Computed values

gallium-doped ZrO₂ in the polar Pca2_1 phase, Ga on 6.25% of cation sites with compensating V_O on 1.56% of O sites, (001)-oriented film at +2% biaxial strain, single Zr₃₀Ga₂O₆₃ special quasirandom structure
functional: r2SCAN+rVV10
Z*(Ga), mean: 3.46 e
Z*(Zr), mean: 5.33 e
Z*(O), mean: -2.65 e

amorphous In-Zn-O with In:Zn = 1:1, O atom (bonded to 2 In and 2 Zn; 2.78 Å from the defect) at an O vacancy holding two H (charge 0; as two H on metals; the missing O was bonded to 2 In and 1 Zn; nearest metals Zn at 1.9 Å, In at 2.0 Å, In at 2.1 Å, In at 3.1 Å and In at 3.4 Å)
functional: r2SCAN
remark: such values missed their lab check; a learned potential made the glass; includes a lasting rearrangement of the glass
C_Q (e²qQ/h) of ¹⁷O: 2.13 MHz
EFG tensor asymmetry: 0.31

interstitial O in a non-crystalline In-Ga-Zn mixed oxide (In:Ga:Zn = 4:1:1 by moles of metal), at a site where it rests at charge 0 as a peroxide ion, with O bonded to Ga at 1.89 Å, In at 2.26 Å, and O bonded to Zn at 1.98 Å, In at 2.21 Å, Ga at 2.21 Å
functional: HISS
remark: a learned potential made the glass; not checked against measurements, and a related check on crystals missed; a single hole may be bound too weakly; one site in one model; includes a lasting rearrangement of the glass
charge-state transition level (0/-) under the CBM: 1.70 eV
charge-state transition level (-/2-) under the CBM: 1.47 eV
charge-state transition level (0/-) referenced to the VBM: 1.56 eV
charge-state transition level (-/2-) referenced to the VBM: 1.79 eV

amorphous InGaZnO4, O atom (bonded to 1 In, 2 Ga and 1 Zn; 2.70 Å from the defect) at interstitial H (charge -1; as H on metal; nearest metals Ga at 1.6 Å, In at 2.5 Å, In at 2.8 Å, In at 3.1 Å and Ga at 3.2 Å)
functional: r2SCAN
remark: not checked against measurements; a learned potential made the glass; usually not the lowest form at this charge; without the cell's charged background, about 0.2 eV higher per unit of positive charge; with the core hole its sign may differ
initial-state O 1s binding energy relative to the average for oxygen in the defect-free film: 0.25 eV
initial-state contribution to the O 1s binding energy shift, referenced to the same atom with no defect present: -0.20 eV

isolated slab of 4 cation layers cleaved from bulk rutile TiO₂ (P42/mnm) along the (110) plane, 2×1 slab model with a 38 Å² cross section, 2 NH₃ added to each of its two faces
functional: r2SCAN on r2SCAN+rVV10 geometries
remark: not checked against measurements; sensitive to the arrangement of H
magnitude of the vacuum-level offset between the two faces: 0.00 eV

amorphous indium gallium zinc oxide with an atomic ratio of In:Ga:Zn = 1:4:1, O atom (bonded to 2 Ga and 1 Zn; 3.91 Å from the defect) at an O vacancy holding one H (charge -1; as H on metal; the missing O was bonded to 1 In and 2 Ga; nearest metals Ga at 1.4 Å, In at 1.9 Å, Ga at 2.1 Å, In at 3.4 Å and Ga at 3.5 Å)
functional: r2SCAN
remark: such values missed their lab check; a learned potential made the glass; metals trap two of the electrons, and in HSE06 such forms are almost never as stable as charge +1
C_Q (e²qQ/h) of ¹⁷O: 4.55 MHz
EFG tensor asymmetry: 0.43

Wulff shape of α (corundum, R-3c) Al2O3, with water at a chemical potential of -1.5 eV from a free molecule's energy at 0 K, built from the faces (0001), (01-12), (10-10), (11-20)
functional: r2SCAN+rVV10
remark: not checked against measurements
area share of the (11-20) faces: 18 %
area share of the (0001) faces: 12 %
area share of the (01-12) faces: 60 %
area share of the (10-10) faces: 10 %

amorphous indium gallium zinc oxide with an atomic ratio of In:Ga:Zn = 5:1:6, In atom (bonded to 6 O at 2.10 to 2.37 Å), no defects, quench #1
functional: r2SCAN
remark: such values missed their lab check, which had only other elements; a learned potential made the glass
C_Q(¹¹⁵In): -151 MHz
EFG tensor asymmetry: 0.56

AlEt3 adsorbed on bare rutile SnO2(110), coverage 0.78 per nm², intact
functional: r2SCAN+rVV10
remark: the gap nearly closes, so it's sensitive to the cell and method; at best metastable, as a reacted form is lower in r2SCAN+rVV10
minimum Al-O distance between adsorbate Al and surface O: 1.77 Å
largest adsorption-induced change in Al-C bond length: 0.317 Å
largest change in C-C bond length on adsorption: -0.054 Å
largest adsorption-induced change in C-H bond length: 0.014 Å

B interstitial at the Σ5 (310)[001] symmetric tilt grain boundary in CsCl-type RuAl, one solute per 0.84 nm² of boundary area
functional: RPBE
remark: not checked against measurements
free-surface minus interface segregation energy per solute atom (Rice-Wang, negative = embrittling), with the solute at its as-cleaved surface site: 0.09 eV

fragmentation of gaseous Hf(SiH₃)₄ into Hf(SiH₃)₃ and SiH₃⁻ upon electron capture
functional: B2GP-PLYP-D3(BJ)//ωB97X-D3(BJ)
remark: not checked against measurements
Eth (thermochemical, 0 K): 1.34 eV

ferroelectric LiNbO₃, interstitial H
functional: HSE06
remark: a lower state may be missing; not checked against measurements
zero-phonon line (ZPL) for hole capture at q = 0: 4.51 eV
Franck–Condon shift for hole capture at charge 0: 0.87 eV
mean phonon energy ħω for hole capture at q = 0: 93 meV
lower bound on the Huang–Rhys factor S for hole capture in charge state 0: 9.3
classical NMP hole-capture barrier (initial charge state 0): 3.82 eV
Eem (radiative h⁺ capture, initial charge 0): 3.64 eV

neutral Ni atom interacting with a neutral Pd atom in vacuum, lowest-lying state found, measured from the free-atom dissociation limit
functional: scalar-relativistic Hartree-Fock
remark: not checked against measurements
E_int at R = 0.3 Å: 8180.1 eV
E_int at R = 0.35 Å: 5495.7 eV
E_int at R = 0.4 Å: 3810.6 eV
E_int at R = 0.45 Å: 2734.2 eV
E_int at R = 0.5 Å: 2006.2 eV
E_int at R = 0.6 Å: 1046.6 eV

H₂SO₄ + Si(OH)(OSiH₃)₃ reaction leading to H₂O + Si(OSiH₃)₃(OS(O)₂(OH)) in an aqueous medium, pure water as a continuum only, non-dissociated solutes at 1 mol/L
functional: DLPNO-CCSD(T)/CBS//B3LYP-D4 plus ωB97M-V/SMD solvation
remark: checked against only a few measurements
free-energy change ΔG from reactants to products at 25 °C: 17.0 kJ/mol

NTa (#187), randomly placed O atoms on N sites, defect-to-lattice-site ratio 11.8:100, corresponding to 24% of the nitrogen positions
functional: PBEsol
minimum interatomic distance r_min for O-O pairs: 2.79 Å
minimum interatomic distance r_min for O-N pairs: 2.84 Å
minimum interatomic distance r_min for O-Ta pairs: 2.17 Å
minimum interatomic distance r_min for N-N pairs: 2.88 Å
minimum interatomic distance r_min for N-Ta pairs: 2.16 Å
minimum interatomic distance r_min for Ta-Ta pairs: 2.79 Å

NTi₂ (#136), Co diffusing interstitially
functional: HSE06 on r2SCAN geometries
remark: not checked against measurements; a hybrid on so coarse a k-mesh is unreliable in a metal
migration energy along [001]: 0.24 eV